Simulation summary

Ag15P4S16Cl3 (I-43d), +1.5% biaxial strain in the (110) plane by PBEsol (remark: doubtful: the cells may differ in a second way, such as a distortion that only some of them made, so their differences needn't come from the stated change) => strain-induced change in total energy -1.026 meV/atom, direction-averaged in-plane stress σ_ip (positive for tension) 0.565 GPa
trigonal PbSb2O6 (lead metaantimonate) (P-31m), under biaxial strain of -1.5% in the (0001) plane by MACE-MPA-0 (machine-learned potential) => strain-induced change in total energy 5.432 meV/atom, direction-averaged in-plane stress σ_ip (positive for tension) -3.825 GPa
orthorhombic GeH3Cl (chlorogermane) (Cmc2_1), under biaxial strain of -2% in the (001) plane by rVV10 => strain-induced change in total energy 0.635 meV/atom, direction-averaged in-plane stress σ_ip (positive for tension) -0.332 GPa
monoclinic Hg3BiI3 (Pm), under uniaxial strain of -4.5% in the [010] direction, other dimensions fixed by WC => strain-induced change in total energy 8.557 meV/atom, uniaxial stress σ (positive in tension) -1.480 GPa